1. Re_Ti substitutional defect in amorphous TiSi, mean over sites: RPBE on r2SCAN geometries (remark: not checked against measurements; a learned potential made the glass; sites were chosen for an easy hop of the host's atom) jump barrier into an adjacent titanium vacancy 1.19 eV